Computed values

DFT (r2SCAN) predicts that Sc2GeSe (space group I41/amd) has an E_f of -1.43 eV/atom. hybrid DFT (HSE06) predicts that CdNpO4 (space group #65) has a calculated direct gap E_g^dir of 3.31 eV and a calculated band gap with SOC of 3.03 eV. derived from AMSET without the carriers' screening of phonons (r²SCAN's bands fitted to HSE06's, with spin-orbit coupling), and from the phonons' Boltzmann equation (r²SCAN) gives ScAlCO (space group #166) (temperature: 300) a dimensionless figure of merit at 900 K, optimised over electron concentration, with the phonon thermal conductivity scaled from 300 K of 0.324. DFT (PBEsol) predicts that Zr2CuSb3 (space group #115) has a bulk modulus B of 104 GPa. DFT (r2SCAN) gives Zr2NbC3 (space group #164) a ρ(300 K) of 29.5 μΩ cm. r²SCAN, with independent particles gives Fe5Al6 (space group #139) a thin-film extinction coefficient (k) at λ = 193 nm of 2.49 and a film n at 193 nm of 2.06. strained cells' levels (r²SCAN, without spin-orbit coupling) predicts that chalcopyrite zinc tin phosphide has an electron DP constant of 5.2 eV. DFT (r2SCAN) gives the (10-13) facet of Ta2Cr3Si (space group #194) (no spin) a surface formation energy of 3.39 J/m2. r²SCAN with the gap of G₀W₀@r²SCAN, with independent particles gives Lu2O3 (space group Ia-3) (gap: G0W0) a maximum principal long-wavelength index of refraction of 1.90 and an oscillator energy in the single-oscillator model of refractive index dispersion of 11.5 eV. DFT (r2SCAN) gives the (11-22) facet of Ca2Au7Al3 (space group #187) a work function Φ of 4.05 eV. DFT (r2SCAN) predicts that FeAs2S4 (space group #62) has an E_f of -0.23 eV/atom. DD-r²SCANH with spin-orbit coupling gives BaLa2ZnO5 (space group I4/mcm) an offset of the lowest direct gap above the band gap computed with DD-r²SCANH of 0.33 eV.